Calculated properties

- Sc4PtTe [Pnma], element: Sc: r2SCAN, initial state alone mean initial-state EB(Sc 2p3/2) 398.65 eV, initial-state ΔEB of Sc 2p3/2 (max − min over sites) 0.64 eV